Simulation summary

[vdW-DF2] F2 on an otherwise clean Rh(111) surface, coverage 1.01 per nm², reacted: split into 2 × F (on Rh), 1 F-F bond opened: shortest adsorbate–surface F–Rh distance = 2.26 angstrom